Formula & Symmetry & Theory & Result \\
\hline
Y2IrAuIn4 & Amm2 & r2SCAN & DOS(E$_F$) (with SOC) 0.37 per eV per atom \\
CaP$_2$SrZn & Cmc2$_1$ & r2SCAN & splitting of the top two valence bands 0.03 eV \\